Calculated properties

[DFT (PBE)] hcp Ag (space group P63/mmc), (11-20) surface, 7.3 Å film (remark: doubtful): D(E) averaged from about 0.2 eV below to about 0.2 eV above EF = 0.252 states/eV per atom
[DFT (PBEsol)] SrAgNiAs2 (space group I-4m2, tetragonal), (100)-oriented surface, 8.5 Å thick layer: D(E) averaged from about 0.2 eV below to about 0.2 eV above EF = 0.510 states/eV per atom
[DFT-LDA] BaAgNiP2 (space group I-4m2, tetragonal), (100)-oriented surface, 8.2 Å thick layer: D(E) averaged from about 0.2 eV below to about 0.2 eV above EF = 0.613 states/eV per atom
[r2SCAN+rVV10] TiBr3 (space group R-3): D(E) averaged from about 0.2 eV below to about 0.2 eV above EF = 0.713 states/eV per atom, spin polarization near EF = 100 %, max. atomic spin moment ms = 0.889 μB
[DFT-LDA] ordered Hf0.5Ti0.5GeSi (space group F222, orthorhombic), (110)-oriented surface, 4.4 Å thick layer: D(E) averaged from about 0.2 eV below to about 0.2 eV above EF = 0.606 states/eV per atom
[r2SCAN meta-GGA] Ti2IrNiGe2 (space group Pmn2_1, orthorhombic), (100)-oriented surface, 5.8 Å thick layer: D(E) averaged from about 0.2 eV below to about 0.2 eV above EF = 0.566 states/eV per atom
[DFT (PBE)] Ta2NbN3 (space group P-62m, hexagonal), (10-10)-oriented surface, 13.5 Å thick layer: D(E) averaged from about 0.2 eV below to about 0.2 eV above EF = 0.395 states/eV per atom
[r2SCAN+rVV10] NbAl (space group Cmmm, orthorhombic): D(E) averaged from about 0.2 eV below to about 0.2 eV above EF = 0.419 states/eV per atom
[DFT (PBEsol)] rock-salt TiN (space group Fm-3m), (110) surface, 6.0 Å film: D(E) averaged from about 0.2 eV below to about 0.2 eV above EF = 0.521 states/eV per atom
[DFT (PBE)] Co4Pd (space group Immm, orthorhombic): D(E) averaged from about 0.2 eV below to about 0.2 eV above EF = 1.114 states/eV per atom, spin polarization near EF = -73.85 %, max. atomic spin moment ms = 1.779 μB
[DFT (PBEsol)] L12 LaTl3 (space group Pm-3m), (111) surface, 8.3 Å film: D(E) averaged from about 0.2 eV below to about 0.2 eV above EF = 1.004 states/eV per atom
[DFT (PBEsol)] Si3CGe2 (space group Imm2, orthorhombic): D(E) averaged from about 0.2 eV below to about 0.2 eV above EF = 0.086 states/eV per atom
[rVV10] B2CTe (space group R3m, rhombohedral), two-dimensional crystal, 4-layer-thick film: D(E) averaged from about 0.2 eV below to about 0.2 eV above EF = 0.245 states/eV per atom
[PW91] ordered Ta0.5Nb0.5 (space group Cmme, orthorhombic), (010)-oriented surface, 4.7 Å thick layer: D(E) averaged from about 0.2 eV below to about 0.2 eV above EF = 1.423 states/eV per atom
[RPBE] MnAlGe, (100) film, about 8 Å thick, with Fe for the outermost Mn: D(E) averaged from about 0.2 eV below to about 0.2 eV above EF = 0.552 states/eV per atom, spin polarization near EF = -27.68 %, max. atomic spin moment ms = 2.458 μB
[DFT (PBE)] Ni2AuSn, (110) film, about 9 Å thick: D(E) averaged from about 0.2 eV below to about 0.2 eV above EF = 0.627 states/eV per atom